Simulation summary

compound  case  functional  remark  vertical transition level for charge 0 to -1 above the VBM of 4H-SiC [eV]  Franck-Condon relaxation energy in charge state -1 after the vertical transition from 0 [eV]  vertical transition level for charge -1 to 0 above the VBM of 4H-SiC [eV]  Franck-Condon relaxation energy in charge state 0 after the vertical transition from -1 [eV]  offset ΔQ of the potential energy minima in the configuration coordinate diagram, 0/-1 [amu^½ Å]
near-interface V_Si at the polar faces of 4H-SiC under nitrided SiO2  5.8 Å into the 4H-SiC from interface 1, the Si face, (0001), of 4H-SiC against nitrided SiO2, at a site bonded to 4 C  HSE06  one site in one model; the defect moves or rebonds away from this site; this method missed its lab check; includes rebonding  2.99  0.89  1.21  0.88  10.9